Sc3Ni4Ga2 (C2/m, no. 12) by r2SCAN meta-GGA -> resistivity times mean free path along worst axis 24.7 ×10⁻¹⁶ Ω m²
CeRhGe (Pnma, no. 62) by r2SCAN meta-GGA -> resistivity times mean free path along worst axis 23.5 ×10⁻¹⁶ Ω m², spin polarisation of current -56 %
AuSi2As4 (I-42m, no. 121) by r2SCAN meta-GGA -> resistivity times mean free path along worst axis 43.5 ×10⁻¹⁶ Ω m²
MnInSn2Se4 (P2/m) by r2SCAN+rVV10 -> resistivity times mean free path along worst axis 63.2 ×10⁻¹⁶ Ω m²
La2Au3GaAl4 (P-4m2, no. 115) by r2SCAN meta-GGA -> resistivity times mean free path along worst axis 32.6 ×10⁻¹⁶ Ω m²
Y4NiGe8 (Pmm2) by r2SCAN meta-GGA -> resistivity times mean free path along worst axis 65.5 ×10⁻¹⁶ Ω m²
TaV5C4 (C2/m, no. 12) by r2SCAN meta-GGA -> resistivity times mean free path along worst axis 26.7 ×10⁻¹⁶ Ω m²
CaLa3S4 (Cmmm, no. 65) by r2SCAN meta-GGA -> resistivity times mean free path along worst axis 20.6 ×10⁻¹⁶ Ω m²
Y4As3 (R-3m, no. 166) by r2SCAN+rVV10 -> resistivity times mean free path along worst axis 54.8 ×10⁻¹⁶ Ω m²
SrRhCuSb2 (P4/nmm, no. 129) by r2SCAN meta-GGA -> resistivity times mean free path along worst axis 37.5 ×10⁻¹⁶ Ω m²
Hf2Zn3Ga3 (Pmmm, no. 47) by r2SCAN meta-GGA -> resistivity times mean free path along worst axis 18.6 ×10⁻¹⁶ Ω m²
ScPd2ZnAl2 (P-3m1, no. 164) by r2SCAN meta-GGA -> resistivity times mean free path along worst axis 13.7 ×10⁻¹⁶ Ω m²
Sc5CP2 (Pbam, no. 55) by r2SCAN meta-GGA -> resistivity times mean free path along worst axis 48.7 ×10⁻¹⁶ Ω m²
FeSiP6 (C2/m) by r2SCAN meta-GGA -> resistivity times mean free path along worst axis 571 ×10⁻¹⁶ Ω m²
Fe2Cu2Al3 (Cmmm, no. 65) by r2SCAN meta-GGA -> resistivity times mean free path along worst axis 27.9 ×10⁻¹⁶ Ω m²
Sc2Nb2C3 (C2/m, no. 12) by r2SCAN meta-GGA -> resistivity times mean free path along worst axis 29.3 ×10⁻¹⁶ Ω m²